Simulation summary

[HSE06] monoclinic HfO₂, complex formed by S on the O site and the O vacancy, first O site 3-coordinate by Hf, mean 2.08 Å, second O site 3-coordinate by Hf, mean 2.08 Å, spin-only moments 1 μB (charge +1) and 0 μB (charge 0), charge 0 in a higher-lying local minimum (remark: the host also self-traps holes; such values missed their lab check): luminescence band width at 0 K for capture of a hole by the defect with charge 0 = 0.46 eV